Simulation summary

When rhombohedral Pu2BrF4 (R-3m) is calculated with r2SCAN+U, the enthalpy of formation is -3.6 eV atom⁻¹.
When monoclinic LaRuGe2 (P21/m) is calculated with DFT (r2SCAN), the enthalpy of formation is -0.8 eV atom⁻¹.
We ran DFT (r2SCAN) on Mg2Ru2In (Cmmm) and found that its enthalpy of formation is -0.1 eV atom⁻¹.
We ran r2SCAN+U+rVV10 on triclinic Tl2SrCrCl6 (P-1) and found that its enthalpy of formation is -1.7 eV atom⁻¹.
We ran r2SCAN+U on FeAl2TeO8 (Cmmm) and found that its enthalpy of formation is -2.1 eV atom⁻¹.
When orthorhombic UCoSi2 (Cmcm) is calculated with DFT (r2SCAN), the enthalpy of formation is -0.6 eV atom⁻¹.
When orthorhombic Ba2Pd3Sn5 (Ibam) is calculated with DFT (r2SCAN), the enthalpy of formation is -0.7 eV atom⁻¹.
We ran r2SCAN+rVV10 on Rb2NaInCl6 (P21/c) and found that its enthalpy of formation is -2.0 eV atom⁻¹.
When CaAg2PuCl8 (P2/m) is calculated with r2SCAN+U, the enthalpy of formation is -1.7 eV atom⁻¹.
When HfZr2Fe (C2/m) is calculated with DFT (r2SCAN), the enthalpy of formation is 0.0 eV atom⁻¹.
When rhombohedral Sr4Th3ZrN8 (R-3m) is calculated with DFT (r2SCAN), the enthalpy of formation is -1.5 eV atom⁻¹.
We ran r2SCAN+rVV10 on orthorhombic Tl2AgNbSe4 (Fddd) and found that its enthalpy of formation is -0.6 eV atom⁻¹.
When trigonal PbInPuCl6 (P-31c) is calculated with r2SCAN+rVV10, the enthalpy of formation is -1.8 eV atom⁻¹.
We ran r2SCAN+rVV10 on trigonal Cr2SbTe6 (P-31m) and found that its enthalpy of formation is -0.3 eV atom⁻¹.
We ran DFT (r2SCAN) on RhZnAl4 (I41/amd) and found that its enthalpy of formation is -0.4 eV atom⁻¹.
We ran DFT (r2SCAN) on Ce6Mg23Sn (Fm-3m) and found that its enthalpy of formation is -0.1 eV atom⁻¹.